DFT results

1. PbGe4Si (P3m1): MACE-MPA-0 (machine-learned potential) second-order elastic constant C$_{44}$ 21.61 GPa, ν$_{H}$ 0.309, speed of sound (longitudinal, polycrystalline) 3.987 km s⁻¹, speed of sound (shear waves, polycrystal) 2.097 km s⁻¹, Debye temperature derived from elastic moduli 237.5 K
2. yttrium zinc nickel germanide YZnNiGe$_{2}$ (I-4m2): DFT (r2SCAN) (remark: without LO-TO splitting) highest-frequency Γ mode without LO–TO splitting 261 cm-1
3. Nb-In compound Nb$_{5}$In (P4/mmm): PET-MAD-S 1.6 (machine-learned potential) second-order elastic constant C$_{44}$ 21.46 GPa, ν$_{H}$ 0.392, speed of sound (longitudinal, polycrystalline) 4.429 km s⁻¹, speed of sound (shear waves, polycrystal) 1.867 km s⁻¹, Debye temperature derived from elastic moduli 236.5 K
4. Pd-Ag compound Pd$_{3}$Ag (C2/m): DFT (LDA) density of states N(E) averaged over approximately E$_{F}$ ± 0.4 eV 1.351 states/eV per atom
5. TiCu2Pt (P4mm): DFT (r2SCAN) formation energy from the elements -0.3 eV atom⁻¹
6. ordered Cd$_{0.2}$Zn$_{0.8}$S$_{0.8}$Te$_{0.2}$ (R3m): PET-MAD-S 1.6+D3(BJ) (machine-learned potential) second-order elastic constant C$_{44}$ 22.26 GPa, ν$_{H}$ 0.323, speed of sound (longitudinal, polycrystalline) 4.631 km s⁻¹, speed of sound (shear waves, polycrystal) 2.369 km s⁻¹, Debye temperature derived from elastic moduli 282.0 K
7. potassium gold phosphide K$_{3}$Au$_{3}$P$_{2}$ (R-3m): GAM (remark: doubtful) electron effective mass m* 0.37 m_e
8. Rh-Cu-Ga compound Rh$_{2}$CuGa (Fm-3m), constrained to the Rh$_{2}$CuSn lattice: DFT (r2SCAN) density of states N(E) averaged over approximately E$_{F}$ ± 0.2 eV 1.020 states/eV per atom, mean Fermi speed 3.492 10⁵ m/s, isotropically averaged Drude plasma energy 5.755 eV, (ρλ)_avg over directions 7.918 10⁻¹⁶ Ω m²